Simulation summary

gaseous Ni(allyl)(hfac), name: (allyl)(hexafluoroacetylacetonato)nickel / binary-encounter-Bethe (BEB) theory on G0W0 levels//ωB97X-D3(BJ) (remark: not checked against measurements) / total electron-impact ionization cross section Q_ion(10 eV) 0.236 Å² / total electron-impact ionization cross section Q_ion(12 eV) 0.895 Å² / total electron-impact ionization cross section Q_ion(15 eV) 2.39 Å² / total electron-impact ionization cross section Q_ion(20 eV) 6.84 Å² / total electron-impact ionization cross section Q_ion(30 eV) 15.6 Å² / total electron-impact ionization cross section Q_ion(50 eV) 24.8 Å²
gaseous ScCl2(NiPr2), name: dichloro(diisopropylamido)scandium / binary-encounter-Bethe (BEB) theory on G0W0 levels//ωB97X-D3(BJ) (remark: not checked against measurements) / total electron-impact ionization cross section Q_ion(10 eV) 0.228 Å² / total electron-impact ionization cross section Q_ion(12 eV) 1.08 Å² / total electron-impact ionization cross section Q_ion(15 eV) 4.50 Å² / total electron-impact ionization cross section Q_ion(20 eV) 11.4 Å² / total electron-impact ionization cross section Q_ion(30 eV) 21.0 Å² / total electron-impact ionization cross section Q_ion(50 eV) 28.7 Å²